DFT results

At the r2SCAN level, an excess Y atom dissolved in P-doped SiO2 glass with P:Si of 1:8 (defect charge +1, energetically preferred site of each cell, arithmetic mean over cells) (remark: the glass is a bond-switching model) shows a Bader charge on the Y atom of 2.30 e and a total spin moment of the cell of 0.0 μ_B.
According to LAK on r²SCAN geometries, a Zn atom (bonded to 4 O; 3.91 Å from the defect) at an O vacancy with one H 3.6 Å away (charge -1; as H on metal; the missing O was bonded to 1 In, 2 Ga and 1 Zn; the metals nearest to the vacant site are Ga at 1.3 Å, In at 1.7 Å, Zn at 2.7 Å, Ga at 3.1 Å and Zn at 3.3 Å) in a-In–Ga–Zn–O with cation ratio In:Ga:Zn = 2:1:3 (remark: such values missed their lab check; a learned potential made the glass; metals trap two of the electrons, and in HSE06 such forms are almost never as stable as charge +1) has a zinc-67 quadrupolar coupling C_Q of 38.9 MHz.